Computed values

We ran hybrid DFT (HSE06) on a Cu interstitial defect neighboring a Mg atom occupying an Al lattice site (Cu_i–Mg_Al) in sapphire (alumina) (charge -1, spin 1/2, about C3 symmetry, nucleus: O with 4 Al at 1.92 to 2.05 Å and 1 Cu at 2.18 Å, 3.9 Å from the atom with the most spin, mean of 3 alike) (remark: this charge is never the stable one) and found that its ¹⁷O A-tensor eigenvalue of smallest magnitude is -5.80 MHz, its intermediate-magnitude principal value of the ¹⁷O hyperfine tensor is -6.15 MHz, its principal component of A(¹⁷O) with the largest absolute value is -8.42 MHz and its core correction A_1c to the ¹⁷O Fermi-contact hyperfine coupling is 0.03 MHz. When the O self-interstitial neighboring an Al atom occupying a La lattice site (O_i–Al_La) in A-lanthanum oxide (charge +1, spin 1/2, about C1 symmetry, nucleus: O with 1 Al at 1.83 Å and 3 La at 2.49 to 2.58 Å, 2.4 Å from the atom with the most spin) is calculated with hybrid DFT (HSE06), the ¹⁷O A-tensor eigenvalue of smallest magnitude is -4.87 MHz, the intermediate-magnitude principal value of the ¹⁷O hyperfine tensor is -5.25 MHz, the principal component of A(¹⁷O) with the largest absolute value is -60.1 MHz and the core correction A_1c to the ¹⁷O Fermi-contact hyperfine coupling is 15.6 MHz. We ran hybrid DFT (HSE06) on an O-site vacancy neighboring a Ge atom occupying an Y lattice site (VO–GeY) in cubic yttrium oxide (charge -2, spin 1/2, on the Y site with 6 O at a mean 2.28 Å, about C1 symmetry, nucleus: O with 1 Ge at 1.93 Å and 3 Y at 2.23 to 2.34 Å, 1.93 Å from the atom with the most spin) and found that its ¹⁷O A-tensor eigenvalue of smallest magnitude is -0.61 MHz, its intermediate-magnitude principal value of the ¹⁷O hyperfine tensor is 1.46 MHz, its principal component of A(¹⁷O) with the largest absolute value is -23.4 MHz and its core correction A_1c to the ¹⁷O Fermi-contact hyperfine coupling is 5.67 MHz. When the O self-interstitial neighboring a Hf atom occupying a Si lattice site (O_i–Hf_Si) in α-quartz silica (charge +2, spin 1, about C1 symmetry, nucleus: O with 1 O at 1.22 Å and 1 Si at 1.90 Å, 1.22 Å from the atom with the most spin) is calculated with hybrid DFT (HSE06), the ¹⁷O A-tensor eigenvalue of smallest magnitude is 21.5 MHz, the intermediate-magnitude principal value of the ¹⁷O hyperfine tensor is -61.8 MHz, the principal component of A(¹⁷O) with the largest absolute value is -95.2 MHz and the core correction A_1c to the ¹⁷O Fermi-contact hyperfine coupling is 53.1 MHz. When a Co atom occupying a Ti lattice site (CoTi) in anatase titanium dioxide in I4_1/amd, no. 141 (charge +2, spin 3/2, about C1 symmetry, nucleus: O with 1 Co at 1.76 Å and 2 Ti at 2.02 to 2.08 Å, 1.76 Å from the atom with the most spin) is calculated with hybrid DFT (HSE06) (remark: a lower, rearranged state exists), the ¹⁷O A-tensor eigenvalue of smallest magnitude is 5.07 MHz, the intermediate-magnitude principal value of the ¹⁷O hyperfine tensor is 8.35 MHz, the principal component of A(¹⁷O) with the largest absolute value is -34.5 MHz and the core correction A_1c to the ¹⁷O Fermi-contact hyperfine coupling is 10.2 MHz. When a Ta atom occupying a Hf lattice site neighboring a La atom occupying a Zr lattice site (TaHf–LaZr) in HfZrO4 (HZO) in Pc, no. 7 (polar orthorhombic phase, Hf and Zr in alternate (001) planes, charge -1, spin 1/2, about C1 symmetry, nucleus: O with 1 Ta at 2.14 Å, 2 Zr at 2.14 to 2.29 Å and 1 Hf at 2.20 Å, 2.14 Å from the atom with the most spin) is calculated with hybrid DFT (HSE06), the ¹⁷O A-tensor eigenvalue of smallest magnitude is 4.26 MHz, the intermediate-magnitude principal value of the ¹⁷O hyperfine tensor is -4.92 MHz, the principal component of A(¹⁷O) with the largest absolute value is 5.40 MHz and the core correction A_1c to the ¹⁷O Fermi-contact hyperfine coupling is 1.16 MHz. When a N atom occupying an O lattice site neighboring a Ge atom occupying a Ga lattice site (NO–GeGa) in beta-gallium oxide in C2/m, no. 12 (charge +1, spin 1/2, on the Ga site with 4 O at a mean 1.84 Å and the O site with 3 Ga at a mean 1.87 Å, about C1 symmetry, nucleus: O with 3 Ga at 1.85 to 1.95 Å, 2.66 Å from the atom with the most spin) is calculated with hybrid DFT (HSE06), the ¹⁷O A-tensor eigenvalue of smallest magnitude is -10.9 MHz, the intermediate-magnitude principal value of the ¹⁷O hyperfine tensor is -10.9 MHz, the principal component of A(¹⁷O) with the largest absolute value is -44.3 MHz and the core correction A_1c to the ¹⁷O Fermi-contact hyperfine coupling is 9.18 MHz. We ran hybrid DFT (HSE06) on an O-site vacancy neighboring a Nb atom occupying a Hf lattice site (VO–NbHf) in monoclinic hafnium oxide (charge +2, spin 1/2, on the O site with 3 Hf at a mean 2.08 Å, about C1 symmetry, nucleus: O with 1 Nb at 2.07 Å and 3 Hf at 2.17 to 2.36 Å, 2.07 Å from the atom with the most spin) and found that its ¹⁷O A-tensor eigenvalue of smallest magnitude is 1.87 MHz, its intermediate-magnitude principal value of the ¹⁷O hyperfine tensor is 3.47 MHz, its principal component of A(¹⁷O) with the largest absolute value is -16.8 MHz and its core correction A_1c to the ¹⁷O Fermi-contact hyperfine coupling is 3.57 MHz.